{"compound": "OH-terminated α-cristobalite SiO2(101) with 4.9 single Si-OH groups per nm²", "system": "band of the C-O stretch of CO bonded to Ru (the higher in wavenumber of 2 such; one mode per cell) at the reacting site after the step Ru(chd)(CO)3 → Ru(chd)(CO)2* + CO (chd = 1,3-cyclohexadiene), 1.6 nm² cell", "method": "DFT (PBEsol)", "remark": "not checked against measurements; the product may have lower forms", "infrared intensity (per cell, field normal to the surface) [km/mol]": 89}